Computed values

Task: estimate the PBEsol, harmonic result for YAgSe$_{2}$ [No. 156] (element: Ag).
Answer: lowest optical phonon at Γ (negative if imaginary) by PBEsol 63 cm⁻¹, highest phonon at Γ without the LO shift by PBEsol 208 cm⁻¹, lowest phonon among the waves that double the cell (negative if imaginary) by PBEsol 18 cm⁻¹, most imaginary phonon (negative, or 0 if there is none) by PBEsol 0 cm⁻¹, top of the phonon spectrum by PBEsol 230 cm⁻¹ and mean phonon frequency by PBEsol 122 cm⁻¹